MgLa2SiO6 in I4/m, No. 87 | LAK | calculated electronic band gap 4.19 eV
Sc4BiSb3Se4 in I4mm, No. 107 | DFT-r2SCAN | density of states within about 0.4 eV of the Fermi energy 0.448 states/eV per atom
BaAs2Bi in C2/m, No. 12 | DFT-r2SCAN | average distance d_avg from As to the 2 nearest atoms 2.587 Å
NbPd4 in I4/m, No. 87, -0.5% equibiaxial strain in (001) | DFT-HSE06 | atomic volume 15.1 A^3/atom
CaScZn4 in F-43m, No. 216, using the CaYZn4 cell parameters | DFT-PBEsol | density of states within about 0.2 eV of the Fermi energy 0.522 states/eV per atom | direction-averaged ωp 4.567 eV | mean ρ0 × λ over crystal directions 13.36 10⁻¹⁶ Ω m²
SnGe2N4 in Imma, No. 74, +0.5% equibiaxial strain in (010) | DFT-PBEsol | lowest Γ-point phonon frequency excluding acoustic modes (imaginary reported as negative) 102.1 cm^-1 | directionally averaged lattice thermal conductivity κL at 300 K 24.55 W/(m·K) | Tr(κL)/3 at 300 K with zero isotopic mass variance 25.59 W/(m·K)
TaNb3W2Zn2 in I4mm, No. 107 | DFT-HSE06 | atomic volume 16.5 A^3/atom
VPd in Pmma, No. 51, uniaxial strain ∥ [100]: +1.5% | rev-vdW-DF2 | lowest Γ-point phonon frequency excluding acoustic modes (imaginary reported as negative) 55.90 cm^-1